Simulation summary

Formula & Space group & Theory & Result \\
\hline
Ba$_4$SrGaAl$_5$ & P-6m2 & r²SCAN & absolute value of the nuclear quadrupole coupling constant of gallium 25.2 MHz; frequency of the uppermost Ga NQR line 12.6 MHz \\
TaMnIrZn & I-4m2 & r²SCAN & absolute value of the nuclear quadrupole coupling constant of manganese 3.56 MHz; frequency of the uppermost Mn NQR line 1.07 MHz; main component V$_{zz}$ of the EFG tensor at Ir -0.26 ×10²¹ V/m²; asymmetry parameter η of the Ir EFG tensor 0.00; absolute value of the nuclear quadrupole coupling constant of iridium 5.23 MHz; frequency of the uppermost Ir NQR line 2.61 MHz \\